r²SCAN + spin-orbit coupling run on CuPt-type GaInAs₂ (remark: The undoped crystal's own electrons and holes change the coefficient by 10 μV/K or more up to 10¹⁸ per cm³ at 300 K, up to 10¹⁹ at 600 K and up to 10¹⁹ at 900 K, and the second set's often at heavier doping and lower temperature too. Those values, of which some even have their sign reversed, hang on the gap, and on giving electrons and holes the same relaxation time. r2SCAN usually makes a gap too narrow. HSE06 gives these bands a gap of 0.38 eV) finished: intrinsic Seebeck coefficient at 300 K = -136 uV/K, intrinsic Seebeck coefficient at 600 K = -94 uV/K, intrinsic Seebeck coefficient at 900 K = -76 uV/K
r²SCAN + spin-orbit coupling run on RhSbAs (space group #14) (remark: The undoped crystal's own electrons and holes change the coefficient by 10 μV/K or more up to 10¹⁹ per cm³ at 600 K and up to 10²⁰ at 900 K, and the second set's often at heavier doping and lower temperature too. Those values hang on the gap, and on giving electrons and holes the same relaxation time. r2SCAN usually makes a gap too narrow. HSE06 gives these bands a gap of 0.59 eV) finished: intrinsic thermopower along the most conductive direction at 300 K = 129 uV/K, intrinsic thermopower along the most conductive direction at 600 K = 77 uV/K, intrinsic thermopower along the most conductive direction at 900 K = 68 uV/K, Seebeck coeff. (intrinsic, 2nd most conductive direction, 300 K) = -45 uV/K, Seebeck coeff. (intrinsic, 2nd most conductive direction, 600 K) = 46 uV/K, Seebeck coeff. (intrinsic, 2nd most conductive direction, 900 K) = 59 uV/K
r²SCAN + spin-orbit coupling run on HgMgSe₂ (space group #31) (remark: The undoped crystal's own electrons and holes change the coefficient by 10 μV/K or more up to 10¹⁸ per cm³ at 900 K, and the second set's often at heavier doping and lower temperature too. Those values hang on the gap, and on giving electrons and holes the same relaxation time. r2SCAN usually makes a gap too narrow. HSE06 gives these bands a gap of 1.31 eV) finished: Seebeck tensor component S_aa at 600 K without doping = -190 uV/K, Seebeck tensor component S_aa at 900 K without doping = -150 uV/K, undoped b-axis Seebeck coefficient at 600 K = -778 uV/K, undoped b-axis Seebeck coefficient at 900 K = -521 uV/K, intrinsic Seebeck coefficient along the c axis at 600 K = -573 uV/K, intrinsic Seebeck coefficient along the c axis at 900 K = -381 uV/K
r²SCAN + spin-orbit coupling run on Sr2AuN (space group Cmcm) (remark: The undoped crystal's own electrons and holes change the coefficient by 10 μV/K or more up to 10²⁰ per cm³ at 300 K, up to 10²⁰ at 600 K and up to 10²¹ at 900 K, and the second set's often at heavier doping and lower temperature too. Those values, of which some even have their sign reversed, hang on the gap, and on giving electrons and holes the same relaxation time. r2SCAN can close a real gap. HSE06 gives these bands a gap of 0.05 eV) finished: intrinsic Seebeck coefficient along the c axis at 300 K = 11 uV/K, intrinsic Seebeck coefficient along the c axis at 600 K = 36 uV/K, intrinsic Seebeck coefficient along the c axis at 900 K = 40 uV/K
r²SCAN + spin-orbit coupling run on AuSbO₃ (space group #12) (remark: The undoped crystal's own electrons and holes change the coefficient by 10 μV/K or more up to 10²⁰ per cm³ at 300 K, up to 10²⁰ at 600 K and up to 10²¹ at 900 K, and the second set's often at heavier doping and lower temperature too. Those values, of which some even have their sign reversed, hang on the overlap, and on giving electrons and holes the same relaxation time. r2SCAN can close a real gap. HSE06 gives these bands a gap of 0.44 eV) finished: intrinsic thermopower along the most conductive direction at 300 K = -8 uV/K, intrinsic thermopower along the most conductive direction at 600 K = -22 uV/K, intrinsic thermopower along the most conductive direction at 900 K = -30 uV/K, Seebeck coeff. (intrinsic, 2nd most conductive direction, 300 K) = -6 uV/K, Seebeck coeff. (intrinsic, 2nd most conductive direction, 600 K) = -26 uV/K, Seebeck coeff. (intrinsic, 2nd most conductive direction, 900 K) = -36 uV/K
r²SCAN + spin-orbit coupling run on TaCu₂RbTe₄ (space group #40) (remark: The undoped crystal's own electrons and holes change the coefficient by 10 μV/K or more up to 10¹⁸ per cm³ at 900 K, and the second set's often at heavier doping and lower temperature too. Those values hang on the gap, and on giving electrons and holes the same relaxation time. r2SCAN usually makes a gap too narrow. HSE06 gives these bands a gap of 1.70 eV) finished: Seebeck tensor component S_aa at 900 K without doping = 543 uV/K, undoped b-axis Seebeck coefficient at 900 K = 377 uV/K, intrinsic Seebeck coefficient along the c axis at 900 K = 109 uV/K
r²SCAN + spin-orbit coupling run on DyTlSe₂ (space group #166) finished: Seebeck tensor component S_aa at 900 K without doping = 164 uV/K, intrinsic Seebeck coefficient along the c axis at 900 K = 627 uV/K
HSE06 + spin-orbit coupling run on LaTiAsO2 (space group Cmcm) finished: Seebeck tensor component S_aa at 300 K without doping = -150 uV/K, Seebeck tensor component S_aa at 600 K without doping = -97 uV/K, Seebeck tensor component S_aa at 900 K without doping = -75 uV/K, undoped b-axis Seebeck coefficient at 300 K = 119 uV/K, undoped b-axis Seebeck coefficient at 600 K = 70 uV/K, undoped b-axis Seebeck coefficient at 900 K = 31 uV/K
r²SCAN + spin-orbit coupling run on CuIn3P2Te2 (space group P-4m2) (remark: The undoped crystal's own electrons and holes change the coefficient by 10 μV/K or more up to 10¹⁹ per cm³ at 600 K and up to 10¹⁹ at 900 K, and the second set's often at heavier doping and lower temperature too. Those values, of which some even have their sign reversed, hang on the gap, and on giving electrons and holes the same relaxation time. r2SCAN usually makes a gap too narrow. HSE06 gives these bands a gap of 0.66 eV) finished: Seebeck tensor component S_aa at 300 K without doping = -248 uV/K, Seebeck tensor component S_aa at 600 K without doping = -135 uV/K, Seebeck tensor component S_aa at 900 K without doping = -98 uV/K, intrinsic Seebeck coefficient along the c axis at 300 K = -371 uV/K, intrinsic Seebeck coefficient along the c axis at 600 K = -231 uV/K, intrinsic Seebeck coefficient along the c axis at 900 K = -209 uV/K
HSE06 + spin-orbit coupling run on bulk Janus 3R-MoSeS finished: Seebeck tensor component S_aa at 900 K without doping = -64 uV/K, intrinsic Seebeck coefficient along the c axis at 900 K = -77 uV/K
r²SCAN + spin-orbit coupling run on AuBa₂N (space group #166) (remark: The undoped crystal's own electrons and holes change the coefficient by 10 μV/K or more up to 10¹⁸ per cm³ at 600 K and up to 10¹⁹ at 900 K, and the second set's often at heavier doping and lower temperature too. Those values, of which some even have their sign reversed, hang on the gap, and on giving electrons and holes the same relaxation time. r2SCAN usually makes a gap too narrow. HSE06 gives these bands a gap of 0.93 eV) finished: Seebeck tensor component S_aa at 600 K without doping = -271 uV/K, Seebeck tensor component S_aa at 900 K without doping = -211 uV/K, intrinsic Seebeck coefficient along the c axis at 600 K = -120 uV/K, intrinsic Seebeck coefficient along the c axis at 900 K = -96 uV/K
HSE06 + spin-orbit coupling run on CdHgTe₂ (space group #122) finished: Seebeck tensor component S_aa at 300 K without doping = -630 uV/K, Seebeck tensor component S_aa at 600 K without doping = -306 uV/K, Seebeck tensor component S_aa at 900 K without doping = -200 uV/K, intrinsic Seebeck coefficient along the c axis at 300 K = -629 uV/K, intrinsic Seebeck coefficient along the c axis at 600 K = -305 uV/K, intrinsic Seebeck coefficient along the c axis at 900 K = -199 uV/K